Relaxed structures from a DFT study of Al(N(CH3)2)3 adsorbed on Al/Ni-terminated NiAl(110) precovered with 3.0 (Cp) per nm²

They can include metastable forms and reference structures, such as a clean host or a free molecule. Learned potentials proposed many of the starting structures, and made any amorphous part.

A slab (Al57C31H43N3Ni56), relaxed in rev-vdW-DF2 with the first 56 atoms held:
190
Lattice="14.112 0 0 -4.704 11.6418 0 0 0 27.5" pbc="T T F"
Ni 0 0 6
Ni 7.056 0 6
Al 4.704 0.832 6
Al 11.76 0.832 6
Ni 2.352 1.663 6
Ni 9.408 1.663 6
Al 0 2.495 6
Al 7.056 2.495 6
Ni 4.704 3.326 6
Ni 11.76 3.326 6
Al 2.352 4.158 6
Al 9.408 4.158 6
Ni 0 4.989 6
Ni 7.056 4.989 6
Al -2.352 5.821 6
Al 4.704 5.821 6
Ni 2.352 6.652 6
Ni 9.408 6.652 6
Al 0 7.484 6
Al 7.056 7.484 6
Ni -2.352 8.316 6
Ni 4.704 8.316 6
Al 2.352 9.147 6
Al 9.408 9.147 6
Ni 0 9.979 6
Ni 7.056 9.979 6
Al -2.352 10.81 6
Al 4.704 10.81 6
Ni 3.528 0 8.037
Ni 10.584 0 8.037
Al 1.176 0.832 8.037
Al 8.232 0.832 8.037
Ni 5.88 1.663 8.037
Ni 12.936 1.663 8.037
Al 3.528 2.495 8.037
Al 10.584 2.495 8.037
Ni 1.176 3.326 8.037
Ni 8.232 3.326 8.037
Al -1.176 4.158 8.037
Al 5.88 4.158 8.037
Ni 3.528 4.989 8.037
Ni 10.584 4.989 8.037
Al 1.176 5.821 8.037
Al 8.232 5.821 8.037
Ni -1.176 6.652 8.037
Ni 5.88 6.652 8.037
Al 3.528 7.484 8.037
Al 10.584 7.484 8.037
Ni 1.176 8.316 8.037
Ni 8.232 8.316 8.037
Al -1.176 9.147 8.037
Al 5.88 9.147 8.037
Ni -3.528 9.979 8.037
Ni 3.528 9.979 8.037
Al 1.176 10.81 8.037
Al 8.232 10.81 8.037
Ni 2.362 1.651 10.023
Al 0.019 2.499 9.999
Al 7.065 2.484 10.021
Al 9.412 4.157 9.997
Ni 9.389 6.681 10.022
Ni 4.71 8.27 10.027
Al 2.359 9.141 9.997
Al 4.677 0.808 10.067
Al 11.741 0.836 10.073
Ni 9.412 1.645 10.117
Ni 4.713 3.341 10.086
Ni 11.773 3.339 10.05
Al 2.373 4.164 10.082
Ni -0.008 4.989 10.113
Ni 7.022 4.997 10.074
Al -2.329 5.829 10.063
Al 4.701 5.806 10.135
Ni 2.353 6.634 10.084
Al -0.012 7.463 10.061
Al 7.057 7.491 10.085
Ni -2.366 8.329 10.066
Al 9.404 9.159 10.123
Ni 0.036 10.001 10.053
Ni 7.087 9.995 10.113
Al -2.338 10.814 10.104
Al 4.707 10.813 10.054
Ni 2.34 11.616 10.063
Ni 9.41 11.621 10.076
Ni 5.887 1.646 11.897
Ni 12.998 1.728 11.906
Ni 8.292 3.303 11.912
Ni 10.555 4.96 11.92
Ni 1.225 8.365 11.917
Ni 3.463 9.947 11.93
Ni 1.146 3.314 11.956
Al -1.105 9.12 12.007
Al 5.821 9.171 12.017
Ni 10.499 0.032 12.077
Al 1.179 0.869 12.083
Al 3.511 2.481 12.098
Al 8.271 5.76 12.053
Ni -1.183 6.626 12.132
Ni 5.912 6.696 12.136
Al 10.576 7.436 12.052
Al 3.506 7.526 12.114
Ni 8.21 8.258 12.147
Ni -3.436 9.944 12.141
Al 8.193 10.917 12.148
Al 8.167 0.84 12.211
Al 10.617 2.524 12.19
Al -1.187 4.126 12.211
Al 5.957 4.051 12.171
Ni 3.47 5.01 12.182
Al 1.157 5.819 12.16
Ni -1.142 11.639 12.159
Al 1.191 10.823 12.354
C 10.404 9.002 14.047
C 6.155 5.933 14.147
C 3.804 6.014 14.084
C 5.04 6.83 14.074
C 9.184 8.153 14.056
C 8.047 9.028 14.129
C -4.137 10.372 14.109
C 4.202 4.635 14.171
C 5.66 4.559 14.222
C 8.512 10.422 14.172
C 10.268 0.264 14.27
C -1.037 6.414 14.288
H -1.654 10.428 14.32
C -0.893 11.206 14.275
H 6.067 10.956 14.428
C 8.854 0.421 14.502
C 10.867 1.549 14.526
H 7.132 6.221 14.536
C 0.384 6.347 14.525
H 1.031 7.224 14.537
H 9.199 7.156 14.5
H -1.602 7.322 14.493
H 5.049 7.838 14.494
H -2.794 8.671 14.541
H 11.94 1.737 14.568
H 3.569 3.851 14.586
H 11.494 4.863 14.622
C -1.557 5.102 14.589
H 2.905 6.381 14.577
H 7.096 8.717 14.566
H -3.53 11.162 14.552
H 3.456 11.227 14.576
H 0.855 9.848 14.72
C 0.471 10.868 14.687
C 3.553 0.877 14.816
H 2.593 1.394 14.778
C 8.607 1.766 14.843
H 6.174 3.793 14.805
H 8.037 11.148 14.836
C 9.84 2.458 14.853
C 0.703 5.035 14.947
H 7.631 2.201 15.042
C -0.496 4.269 14.96
H 9.96 3.516 15.073
H 1.697 4.623 15.091
H -0.556 3.213 15.218
C 5.668 0.297 15.449
C 4.692 1.314 15.501
H 3.095 8.355 15.766
H 6.634 0.331 15.946
H 4.803 2.271 16.009
H 1.418 8.592 16.326
C 2.421 8.284 16.651
H 1.634 2.603 16.764
H 2.878 3.883 16.895
H 4.45 6.464 16.926
H -2.615 6.676 16.928
N 2.395 6.96 17.233
H -1.266 8.797 17.278
H -1.901 5.126 17.441
H 2.778 9.049 17.374
C 2.098 3.345 17.456
Al 0.901 5.963 17.459
C -1.972 6.192 17.698
C 3.698 6.568 17.738
N -0.662 6.806 17.769
N 1.129 4.259 18.017
C -0.765 8.218 18.087
H -0.456 2.837 18.218
H 2.609 2.756 18.245
H 3.639 5.608 18.271
H 0.225 8.664 18.256
H 4.097 7.319 18.451
H -2.514 6.277 18.663
C 0.142 3.561 18.817
H -1.361 8.378 19.008
H -0.556 4.269 19.285
H 0.625 2.98 19.627

A slab (Al57C31H43N3Ni56), relaxed in rev-vdW-DF2 with the first 56 atoms held:
190
Lattice="14.112 0 0 -4.704 11.6418 0 0 0 27.5" pbc="T T F"
Ni 0 0 6
Ni 7.056 0 6
Al 4.704 0.832 6
Al 11.76 0.832 6
Ni 2.352 1.663 6
Ni 9.408 1.663 6
Al 0 2.495 6
Al 7.056 2.495 6
Ni 4.704 3.326 6
Ni 11.76 3.326 6
Al 2.352 4.158 6
Al 9.408 4.158 6
Ni 0 4.989 6
Ni 7.056 4.989 6
Al -2.352 5.821 6
Al 4.704 5.821 6
Ni 2.352 6.652 6
Ni 9.408 6.652 6
Al 0 7.484 6
Al 7.056 7.484 6
Ni -2.352 8.316 6
Ni 4.704 8.316 6
Al 2.352 9.147 6
Al 9.408 9.147 6
Ni 0 9.979 6
Ni 7.056 9.979 6
Al -2.352 10.81 6
Al 4.704 10.81 6
Ni 3.528 0 8.037
Ni 10.584 0 8.037
Al 1.176 0.832 8.037
Al 8.232 0.832 8.037
Ni 5.88 1.663 8.037
Ni 12.936 1.663 8.037
Al 3.528 2.495 8.037
Al 10.584 2.495 8.037
Ni 1.176 3.326 8.037
Ni 8.232 3.326 8.037
Al -1.176 4.158 8.037
Al 5.88 4.158 8.037
Ni 3.528 4.989 8.037
Ni 10.584 4.989 8.037
Al 1.176 5.821 8.037
Al 8.232 5.821 8.037
Ni -1.176 6.652 8.037
Ni 5.88 6.652 8.037
Al 3.528 7.484 8.037
Al 10.584 7.484 8.037
Ni 1.176 8.316 8.037
Ni 8.232 8.316 8.037
Al -1.176 9.147 8.037
Al 5.88 9.147 8.037
Ni -3.528 9.979 8.037
Ni 3.528 9.979 8.037
Al 1.176 10.81 8.037
Al 8.232 10.81 8.037
Ni 2.361 1.651 10.019
Al 0.02 2.501 10
Al 7.063 2.48 10.023
Al 9.413 4.158 9.995
Ni 9.389 6.683 10.02
Ni 4.711 8.269 10.025
Al 2.36 9.139 9.998
Al 4.676 0.802 10.07
Al 11.741 0.837 10.071
Ni 9.41 1.647 10.113
Ni 4.713 3.335 10.084
Ni 11.774 3.341 10.052
Al 2.373 4.161 10.084
Ni -0.003 4.991 10.123
Ni 7.022 4.994 10.074
Al -2.328 5.829 10.061
Al 4.698 5.802 10.13
Ni 2.348 6.628 10.088
Al -0.012 7.461 10.061
Al 7.056 7.491 10.08
Ni -2.366 8.328 10.067
Al 9.405 9.16 10.122
Ni 0.04 9.998 10.055
Ni 7.089 9.994 10.113
Al -2.336 10.813 10.107
Al 4.707 10.814 10.053
Ni 2.34 11.612 10.061
Ni 9.413 11.622 10.073
Ni 5.882 1.635 11.902
Ni 12.999 1.73 11.904
Ni 8.293 3.305 11.909
Ni 10.554 4.964 11.919
Ni 1.227 8.358 11.915
Ni 3.466 9.949 11.931
Ni 1.146 3.315 11.961
Al 8.269 5.762 12.048
Al -1.102 9.118 12.005
Al 5.818 9.175 12.017
Ni 10.498 0.043 12.07
Al 1.182 0.866 12.082
Al 3.509 2.476 12.093
Ni -1.185 6.627 12.126
Ni 5.906 6.692 12.119
Al 10.573 7.436 12.051
Al 3.509 7.527 12.103
Ni 8.199 8.263 12.138
Ni -3.433 9.938 12.143
Al 8.195 10.92 12.145
Al 8.166 0.841 12.21
Al 10.618 2.529 12.191
Al 5.957 4.044 12.165
Al -1.19 4.13 12.214
Ni 3.468 5.006 12.182
Al 1.154 5.82 12.192
Ni -1.136 11.631 12.167
Al 1.196 10.811 12.385
C 9.151 8.145 14.047
C 10.385 8.974 14.039
C 6.161 5.925 14.116
C 3.814 6.012 14.09
C 5.049 6.828 14.063
C 8.029 9.037 14.118
C -4.132 10.351 14.106
C 4.205 4.632 14.178
C 5.665 4.552 14.209
C 8.517 10.425 14.168
C 10.284 0.337 14.263
C -1.005 6.394 14.294
H -1.637 10.351 14.33
C -0.867 11.118 14.297
H 6.1 11.032 14.379
C 8.873 0.47 14.507
C 10.869 1.624 14.533
H 7.142 6.208 14.494
C 0.416 6.33 14.549
H 2.903 6.391 14.548
H 9.151 7.146 14.49
H -1.574 7.305 14.469
H 5.065 7.833 14.488
H -2.82 8.625 14.536
H 7.069 8.743 14.546
H 11.94 1.822 14.572
H 3.57 3.852 14.595
H 11.528 4.836 14.617
C -1.524 5.083 14.596
H 1.054 7.213 14.586
H -3.514 11.128 14.556
H 3.488 11.265 14.568
C 0.499 10.779 14.699
C 3.594 0.807 14.791
H 2.637 1.328 14.752
H 6.185 3.797 14.8
H 0.867 9.754 14.776
H 8.052 11.156 14.836
C 8.61 1.805 14.876
C 9.832 2.513 14.889
C 0.736 5.02 14.949
C -0.455 4.253 14.971
H 7.629 2.225 15.086
H 9.939 3.57 15.121
H -0.513 3.195 15.219
H 1.725 4.648 15.203
C 5.712 0.233 15.421
C 4.75 1.259 15.443
H 3.315 9.072 15.411
H 6.685 0.279 15.903
H 4.884 2.237 15.9
H 5.623 9.773 16.339
H 2.381 7.894 16.377
C 3.114 8.713 16.447
H 8.031 5.796 16.569
H 7.256 7.405 16.605
H 2.628 9.551 16.987
H 2.432 3.675 17.095
N 4.321 8.271 17.12
C 7.489 6.522 17.216
H 4.2 3.713 17.316
C 5.262 9.359 17.306
Al 4.62 6.558 17.561
C 3.247 4.047 17.75
H 1.101 5.707 17.761
N 6.289 5.937 17.777
H 7.032 3.944 17.931
N 3.217 5.49 17.882
H 6.139 9.032 17.883
H 4.796 10.205 17.851
H 8.202 6.835 18.005
C 1.952 5.959 18.425
C 6.597 4.75 18.559
H 1.963 7.05 18.563
H 3.123 3.535 18.727
H 5.697 4.352 19.047
H 7.337 4.975 19.353
H 1.744 5.501 19.413

A slab (Al57C31H43N3Ni56), relaxed in rev-vdW-DF2 with the first 56 atoms held:
190
Lattice="14.112 0 0 -4.704 11.6418 0 0 0 27.5" pbc="T T F"
Ni 0 0 6
Ni 7.056 0 6
Al 4.704 0.832 6
Al 11.76 0.832 6
Ni 2.352 1.663 6
Ni 9.408 1.663 6
Al 0 2.495 6
Al 7.056 2.495 6
Ni 4.704 3.326 6
Ni 11.76 3.326 6
Al 2.352 4.158 6
Al 9.408 4.158 6
Ni 0 4.989 6
Ni 7.056 4.989 6
Al -2.352 5.821 6
Al 4.704 5.821 6
Ni 2.352 6.652 6
Ni 9.408 6.652 6
Al 0 7.484 6
Al 7.056 7.484 6
Ni -2.352 8.316 6
Ni 4.704 8.316 6
Al 2.352 9.147 6
Al 9.408 9.147 6
Ni 0 9.979 6
Ni 7.056 9.979 6
Al -2.352 10.81 6
Al 4.704 10.81 6
Ni 3.528 0 8.037
Ni 10.584 0 8.037
Al 1.176 0.832 8.037
Al 8.232 0.832 8.037
Ni 5.88 1.663 8.037
Ni 12.936 1.663 8.037
Al 3.528 2.495 8.037
Al 10.584 2.495 8.037
Ni 1.176 3.326 8.037
Ni 8.232 3.326 8.037
Al -1.176 4.158 8.037
Al 5.88 4.158 8.037
Ni 3.528 4.989 8.037
Ni 10.584 4.989 8.037
Al 1.176 5.821 8.037
Al 8.232 5.821 8.037
Ni -1.176 6.652 8.037
Ni 5.88 6.652 8.037
Al 3.528 7.484 8.037
Al 10.584 7.484 8.037
Ni 1.176 8.316 8.037
Ni 8.232 8.316 8.037
Al -1.176 9.147 8.037
Al 5.88 9.147 8.037
Ni -3.528 9.979 8.037
Ni 3.528 9.979 8.037
Al 1.176 10.81 8.037
Al 8.232 10.81 8.037
Ni 0.027 0.004 10.016
Al 4.72 0.811 10.047
Al 11.748 0.791 9.994
Ni 9.37 1.631 10.042
Ni 4.721 3.31 10.021
Ni 7.032 4.937 10.045
Al 4.721 5.812 10.023
Ni 2.403 6.67 10.046
Al 0.018 7.469 10.014
Al 9.392 9.131 10.027
Al -2.31 10.811 10.048
Al 0.041 2.479 10.067
Al 7.082 2.492 10.091
Ni 11.774 3.322 10.051
Al 2.348 4.125 10.055
Al 9.409 4.13 10.079
Ni -0.003 4.953 10.088
Al -2.331 5.803 10.051
Ni 9.479 6.651 10.087
Al 7.089 7.469 10.052
Ni -2.352 8.326 10.098
Ni 4.722 8.299 10.13
Al 2.401 9.148 10.071
Ni 7.007 9.909 10.117
Ni 0.027 9.966 10.102
Al 4.685 10.768 10.078
Ni 2.356 11.608 10.092
Ni 2.392 1.643 10.16
Ni 5.901 1.621 11.935
Ni 12.889 1.617 11.883
Ni 3.584 4.972 11.897
Ni 5.89 6.63 11.924
Ni -1.115 6.667 11.93
Ni 1.211 8.28 11.9
Ni -3.528 10.003 11.877
Ni 5.878 11.615 11.939
Ni 3.565 0.017 12.011
Al 10.589 2.406 12.026
Ni 10.639 4.973 12.011
Al 8.223 5.786 11.976
Ni 8.279 8.284 12.034
Al 8.227 10.837 12.035
Ni 1.178 3.32 12.08
Al 1.225 5.811 12.055
Al 1.151 0.814 12.231
Al 8.23 0.759 12.199
Al 3.589 2.515 12.205
Ni 8.276 3.288 12.159
Al -1.184 4.098 12.194
Al 10.594 7.498 12.236
Al -1.111 9.089 12.225
Ni 3.553 9.924 12.15
Al 5.884 4.129 12.278
Al 1.23 10.732 12.298
Al 3.539 7.41 12.412
Al 5.943 9.123 12.509
H 3.399 0.196 13.749
H 8.193 8.218 13.738
H 10.824 5.126 13.848
H 0.899 3.53 13.936
C -0.679 10.892 13.893
C 11.816 4.621 14.028
C 9.307 8.136 14.036
C 1.52 2.603 14.075
C 8.233 3.592 14.26
H 9.22 4.048 14.336
H -1.144 6.548 14.345
H -2.42 9.545 14.275
H 1.331 7.883 14.419
C -1.347 9.695 14.373
H 5.752 11.492 14.412
H -0.166 1.182 14.494
H 6.977 5.447 14.505
N 3.396 7.361 14.457
N 5.893 9.362 14.531
H 9.593 10.327 14.543
H 5.898 0.227 14.625
C 0.902 1.386 14.576
H 3.489 3.525 14.624
C 7.04 4.366 14.601
C -1.286 5.502 14.626
H 1.665 6.139 14.62
H 5.187 6.249 14.568
Al 3.919 9.247 14.583
C 0.541 10.997 14.647
H 11.179 2.548 14.724
C 2.813 2.68 14.705
H 9.224 5.964 14.688
C 11.84 3.406 14.845
H 3.708 5.315 14.776
H 8.822 1.55 14.92
C 8.045 2.312 14.894
C 9.523 6.982 14.914
C 2.005 7.157 14.899
C 9.685 9.289 14.861
H 7.348 10.88 14.909
C 4.196 6.269 15.027
H 6.61 7.414 15.031
C 6.261 10.716 15.01
C 6.204 3.565 15.383
C -0.581 9.165 15.434
C 1.786 0.807 15.512
C 6.508 8.404 15.485
C 2.948 1.595 15.585
C 6.822 2.303 15.559
C 0.556 9.956 15.6
C -0.667 4.823 15.661
C -1.282 3.538 15.798
H 5.252 3.862 15.816
H 7.508 8.746 15.786
H 8.233 0.159 15.958
H 1.907 7.25 15.994
H -0.85 8.29 16.027
H 6.407 1.489 16.147
H 4.294 6.334 16.125
C 10.059 7.411 16.108
C 10.144 8.839 16.08
H 5.988 10.831 16.072
H -3.097 11.539 16.079
H 3.817 1.381 16.205
H 0.137 5.204 16.29
N 3.572 9.743 16.325
H 1.351 9.779 16.314
H 5.896 8.32 16.4
H -1.003 2.784 16.534
C 3.46 11.102 16.793
H 10.347 6.77 16.941
H -3.585 9.459 16.891
H 3.598 7.792 17.164
H 2.494 11.292 17.312
C 3.457 8.839 17.451
H 4.256 11.363 17.524
H 2.466 8.916 17.958
H 4.217 9.073 18.227

A slab (Al57C31H43N3Ni56), relaxed in rev-vdW-DF2 with the first 56 atoms held:
190
Lattice="14.112 0 0 -4.704 11.6418 0 0 0 27.5" pbc="T T F"
Ni 0 0 6
Ni 7.056 0 6
Al 4.704 0.832 6
Al 11.76 0.832 6
Ni 2.352 1.663 6
Ni 9.408 1.663 6
Al 0 2.495 6
Al 7.056 2.495 6
Ni 4.704 3.326 6
Ni 11.76 3.326 6
Al 2.352 4.158 6
Al 9.408 4.158 6
Ni 0 4.989 6
Ni 7.056 4.989 6
Al -2.352 5.821 6
Al 4.704 5.821 6
Ni 2.352 6.652 6
Ni 9.408 6.652 6
Al 0 7.484 6
Al 7.056 7.484 6
Ni -2.352 8.316 6
Ni 4.704 8.316 6
Al 2.352 9.147 6
Al 9.408 9.147 6
Ni 0 9.979 6
Ni 7.056 9.979 6
Al -2.352 10.81 6
Al 4.704 10.81 6
Ni 3.528 0 8.037
Ni 10.584 0 8.037
Al 1.176 0.832 8.037
Al 8.232 0.832 8.037
Ni 5.88 1.663 8.037
Ni 12.936 1.663 8.037
Al 3.528 2.495 8.037
Al 10.584 2.495 8.037
Ni 1.176 3.326 8.037
Ni 8.232 3.326 8.037
Al -1.176 4.158 8.037
Al 5.88 4.158 8.037
Ni 3.528 4.989 8.037
Ni 10.584 4.989 8.037
Al 1.176 5.821 8.037
Al 8.232 5.821 8.037
Ni -1.176 6.652 8.037
Ni 5.88 6.652 8.037
Al 3.528 7.484 8.037
Al 10.584 7.484 8.037
Ni 1.176 8.316 8.037
Ni 8.232 8.316 8.037
Al -1.176 9.147 8.037
Al 5.88 9.147 8.037
Ni -3.528 9.979 8.037
Ni 3.528 9.979 8.037
Al 1.176 10.81 8.037
Al 8.232 10.81 8.037
Ni 2.356 1.65 10.014
Al 0.017 2.503 10.001
Al 7.065 2.478 10.024
Al 9.412 4.155 9.997
Ni 9.387 6.678 10.025
Ni 4.71 8.264 10.021
Al 2.365 9.137 9.992
Al 4.676 0.803 10.075
Al 11.745 0.836 10.073
Ni 9.415 1.644 10.119
Ni 4.717 3.334 10.083
Ni 11.774 3.34 10.053
Al 2.371 4.159 10.084
Ni -0.003 4.995 10.125
Ni 7.02 4.992 10.075
Al -2.329 5.829 10.062
Al 4.698 5.799 10.134
Ni 2.349 6.621 10.088
Al -0.011 7.463 10.053
Al 7.051 7.484 10.078
Ni -2.364 8.326 10.075
Al 9.404 9.156 10.12
Ni 0.047 10.001 10.057
Ni 7.091 9.993 10.121
Al -2.334 10.815 10.11
Al 4.714 10.812 10.051
Ni 2.346 11.613 10.059
Ni 9.41 11.621 10.068
Ni 5.888 1.635 11.907
Ni 12.999 1.731 11.911
Ni 8.291 3.299 11.914
Ni 10.553 4.965 11.92
Ni 1.232 8.347 11.899
Ni 3.478 9.941 11.92
Ni 1.141 3.315 11.964
Al -1.092 9.144 11.999
Al 5.817 9.165 12.015
Ni 10.512 0.028 12.075
Al 1.176 0.864 12.072
Al 3.503 2.48 12.078
Al 8.268 5.758 12.052
Ni -1.179 6.662 12.117
Ni 5.903 6.677 12.137
Al 10.571 7.438 12.055
Al 3.511 7.522 12.103
Ni 8.171 8.258 12.13
Ni -3.431 9.92 12.139
Ni 3.572 0.003 12.19
Al 8.178 0.836 12.207
Al 10.619 2.529 12.191
Al 5.957 4.042 12.175
Al -1.192 4.139 12.209
Ni 3.46 5.008 12.185
Al 1.148 5.817 12.203
Al 8.206 10.914 12.15
Al 1.219 10.802 12.349
C 9.082 8.097 14.034
C 10.35 8.871 14.007
C 3.795 6.015 14.089
C 5.038 6.817 14.081
C 8.003 9.035 14.119
C -4.107 10.269 14.09
C 5.63 4.535 14.224
C 4.17 4.631 14.178
C 6.141 5.905 14.151
C 8.546 10.402 14.169
C -0.768 10.802 14.228
C 10.308 0.235 14.26
C -0.975 6.536 14.261
H -1.432 9.941 14.331
H 6.078 10.914 14.434
C 8.903 0.445 14.508
C 3.501 0.495 14.516
H 2.472 0.84 14.545
C 10.954 1.5 14.499
H 12.033 1.652 14.523
H 7.121 6.178 14.541
C 0.437 6.365 14.539
H 9.051 7.099 14.477
H -1.457 7.489 14.472
H 5.057 7.824 14.501
H -2.884 8.488 14.53
H 7.034 8.777 14.549
H 3.514 3.869 14.595
H 11.442 5.103 14.575
C -1.595 5.272 14.576
H 2.89 6.397 14.553
H 1.127 7.206 14.609
C 0.631 10.708 14.642
H -3.454 10.988 14.579
H 3.48 11.274 14.593
C 8.708 1.8 14.842
C 9.965 2.45 14.829
H 6.137 3.773 14.818
H 1.137 9.761 14.823
H 8.115 11.144 14.847
H 7.754 2.28 15.047
H 10.13 3.501 15.049
C -0.598 4.367 14.968
C 0.649 5.042 14.961
C 4.57 1.165 15.188
H -0.745 3.324 15.24
H 1.601 4.597 15.241
C 5.67 0.292 15.257
H 4.588 2.223 15.445
H 6.62 0.525 15.728
H 1.362 2.292 15.805
H 1.116 0.645 16.448
H -0.593 8.708 16.647
C 1.313 1.687 16.743
H -3.044 9.42 17.001
H 0.421 2.047 17.298
H 2.876 3.883 17.254
H 5.633 2.918 17.361
H 0.672 9.742 17.364
N 2.507 1.788 17.548
C -0.356 9.376 17.505
Al 3.867 0.583 17.563
H 7.158 2.019 17.617
N -1.291 10.475 17.62
C -2.637 9.996 17.863
C 6.17 2.264 18.068
C 2.694 3.132 18.059
H -3.323 10.829 18.069
N 5.4 1.082 18.385
H -0.365 8.735 18.412
H 1.797 3.479 18.611
H -2.671 9.317 18.739
H 3.547 3.168 18.75
H 2.363 11.507 18.936
H 6.383 2.872 18.972
C 6.094 0.233 19.333
H 0.779 10.999 19.592
H 6.32 0.775 20.274
